First-principles data

| formula | symmetry | system | theory | result |
|---|---|---|---|---|
| ScNi2 | Fd-3m | Y substituting for Sc, 1 in 8 | MACE-MPA-0 (machine-learned potential) | substitution energy E_sub 0.40 eV |
| monoclinic Fe2Co3PdPt | Cm | - | PET-OMat-S (machine-learned potential) | polycrystalline transverse sound velocity 2.224 km s⁻¹; θD from the mean sound velocity 318.9 K |